Crystal & Symmetry & System & Functional & Remark & Result \\
\hline
InGa₂TiP₄ & P4̄2m, #111 & - & PET-OMat-S (machine-learned potential) & without LO-TO splitting & ω_max(Γ) 369 1/cm \\
potassium hexafluorobromate & R3̄m, #166 & - & AM05 & - & bulk elastic modulus 17 GPa \\
SrCaSnPbTe₄ & P2/m, #10 & +2% uniaxial strain along [010] & PET-MAD-S 1.6 (machine-learned potential) & - & volume 34.8 Å3/atom \\
Pb₃MoO₆ & C2/m, #12 & - & LDA & doubtful: it includes the strain energy of another functional's geometry & formation energy from the elements -1.77 eV atom⁻¹ \\
MgTi2O4 & Fd-3m & -3.6% biaxial strain in the (111) plane & SOGGA & - & volume 10.3 Å3/atom \\
Be₂Cd₃Se₄Te & Imm2, #44 & - & MACE-MPA-0 (machine-learned potential) & - & Voigt–Reuss–Hill shear modulus 19.74 GPa; Young's modulus (Voigt–Reuss–Hill average) 52.57 GPa; VRH Poisson's ratio 0.332; polycrystalline P-wave velocity 3.880 km/s; v_t (polycrystal) 1.947 km/s; Debye temperature from elastic constants 221.0 K \\
Hf₂FeNi₉ & P4/mmm, #123 & - & SOGGA & doubtful: it includes the strain energy of another functional's geometry & formation energy from the elements -0.36 eV atom⁻¹ \\
B2 RhHf & - & - & HSE06 & - & density of states within about 0.2 eV of the Fermi energy 0.569 states/eV per atom; mean magnitude of the group velocity on the Fermi surface 8.827 10⁵ m/s \\